Calculations on Ti₄NiAg₅ (P4/mmm) with r²SCAN (remark: the magnetic order is undecided) yield a largest atomic moment of 0.32 μB, a magnetisation of 0.00 T, a size of the spin polarisation at Fermi level of 0.00 % and a lead of parallel spins over the best other order of -2 meV per magnetic atom. With HSE06, we obtain for SrCu₁₀MnSb₄S₁₃ (Fmm2) a largest atomic moment of 4.26 μB and a magnetisation of 0.10 T. Calculations on Zn16MoSi15N32 (P1) with r²SCANh (remark: the magnetic order is undecided) yield a largest atomic moment of 0.96 μB and a magnetisation of 0.04 T. Calculations on FePd₁₃ (C2/m) with r²SCAN yield a largest atomic moment of 3.54 μB, a magnetisation of 0.44 T, a size of the spin polarisation at Fermi level of 63 % and a lead of parallel spins over the best other order of 129 meV per magnetic atom. With r²SCAN, we obtain for Mn₂As (P-43m) a largest atomic moment of 4.03 μB, a magnetisation of 0.22 T and a size of the spin polarisation at Fermi level of 51 %. Experimentally, Mn2As (Cu2Sb (C38) type, P4/nmm) has an ordered moment of 3.7 μB (for Mn, 298 K, A site, neutron diffraction). Calculations on CaMn(PO₄)₂ (C2/m) with r²SCAN+U yield a largest atomic moment of 2.55 μB, a magnetisation of 0.00 T and a lead of parallel spins over the best other order of -5 meV per magnetic atom. Calculations on Sr8B7O2N11S4 (C2) with r²SCAN+rVV10 yield a largest atomic moment of 0.28 μB, a magnetisation of 0.00 T and a lead of parallel spins over the best other order of -67 meV per magnetic atom. Calculations on Al₇TiV₇BO₂₈ (P1) with HSE06 (remark: the magnetic order is undecided) yield a largest atomic moment of 1.46 μB, a magnetisation of 0.17 T and a lead of parallel spins over the best other order of 0.0 meV per magnetic atom.